La6In2N (Fm-3m); mBEEF (remark: doubtful: it includes the strain energy of another functional's geometry); formation energy -0.68 eV/atom
SnPtSSe<sub>3</sub> (Cm, monoclinic), 2D sheet, 1 ML; vdW-DF2; cleavage energy 0.27 J/m²
In<sub>2</sub>PSb (P2<sub>1</sub>/m, monoclinic); PET-OMAD-S (machine-learned potential) (remark: without LO-TO splitting); highest phonon wavenumber at q = 0 (without LO–TO splitting) 258 cm⁻¹
Cu3AsS4 (P-43m), Mo substituting for As, 1 in 4; optPBE-vdW; substitution energy -1.46 eV
FeNi<sub>3</sub>B<sub>2</sub> (Fmm2, orthorhombic); DFT-PBEsol; N(E) within ~0.4 eV of E<sub>F</sub> 0.799 states/eV per atom; spin polarisation of the electronic states near the Fermi level -24.51 %; maximum local spin moment 1.665 μB
CsRbAg<sub>6</sub>Te<sub>2</sub>S<sub>2</sub> (Cm, monoclinic); DFT-PBEsol; formation energy -0.34 eV/atom
CoPdNi2 (P-6m2), Zn substituting for Pd, 1 in 9; MACE-MPA-0 (machine-learned potential); substitution energy -1.00 eV
Cd4Al6O12S (I-43m), neutral Al vacancy, 46-atom cell, from the pure elements; MS0 (remark: doubtful: it includes the strain energy of another functional's geometry); E<sub>form</sub> 12.84 eV